Calculations on Zr₅KN₆ in P-6m2, No. 187 with phonons alone in r2SCAN, at 300 K yield an electron mean free path λ at 300 K (r2SCAN) of 3.0 nm.
Calculations on CuNiDySi₂ in P4/nmm, No. 129 with phonons alone in r2SCAN, at 300 K yield an electron mean free path λ at 300 K (r2SCAN) of 10.3 nm.
With phonons alone in r2SCAN, at 300 K, we obtain for LaIrB in P21/c an electron mean free path λ at 300 K (r2SCAN) of 6.5 nm.
With phonons alone in r2SCAN, at 300 K, we obtain for Ga₂NiLa in C2/m, No. 12 an electron mean free path λ at 300 K (r2SCAN) of 2.8 nm.
Calculations on Ti8C4Bi in C2/m with phonons alone in r2SCAN, at 300 K yield an electron mean free path λ at 300 K (r2SCAN) of 4.6 nm.
With phonons alone in r2SCAN, at 300 K, we obtain for Al₂Sr₂BaGe₂ in Immm, No. 71 an electron mean free path λ at 300 K (r2SCAN) of 6.7 nm.
With phonons alone in r2SCAN, at 300 K, we obtain for TiNb2Cu in P4/nmm an electron mean free path λ at 300 K (r2SCAN) of 1.7 nm.
With phonons alone in r2SCAN, at 300 K, we obtain for Au₆PdBa₁₂ in R-3, No. 148 an electron mean free path λ at 300 K (r2SCAN) of 3.0 nm.